- Si5Y (P-3m1): r2SCAN volume 19.8 Å³/atom
- BaMgTe2 (I-42d): HSE06 magnetic moment 0.00 μB/atom
- HfO5SnZr (P21/c): r2SCAN+rVV10 calculated band gap 2.42 eV
- CuFeKrNiS4 (C2/m): r2SCAN+rVV10 largest atomic moment 3.31 μB, magnetisation 0.00 T, size of the spin polarisation at Fermi level 0.00 %, lead of parallel spins over the best other order -83 meV per magnetic atom